{"formula": "gas-phase reaction InH2(NHMe) → InH2 + NHMe", "xc": "r2SCAN-D4//PBE0-D3(BJ)", "remark": "not checked against measurements", "bond dissociation enthalpy at 298 K [kJ/mol]": 269.0}
{"formula": "gas-phase reaction CoCl2(PH3) → CoCl2 + PH3", "xc": "PBE0-D3(BJ)", "remark": "this method missed its lab check", "bond dissociation enthalpy at 298 K [kJ/mol]": 68.6, "reaction entropy at 298 K and 1 bar [J/(mol K)]": 109}
{"formula": "gas-phase reaction SiH2(AsH3) → SiH2 + AsH3", "xc": "r2SCAN-D4//PBE0-D3(BJ)", "remark": "not checked against measurements; a species has a lower, rearranged form", "bond dissociation enthalpy at 298 K [kJ/mol]": 97.2}
{"formula": "gas-phase reaction SiH3Br → SiH2Br + H", "xc": "PBE0-D3(BJ)", "bond dissociation enthalpy at 298 K [kJ/mol]": 360.2, "reaction entropy at 298 K and 1 bar [J/(mol K)]": 126}